{"formula": "CdCl2", "sg": "Pnnm", "case": "(001) surface, 7.8 Å film", "xc": "DFT-r2SCAN", "surface formation energy [J/m2]": 0.3}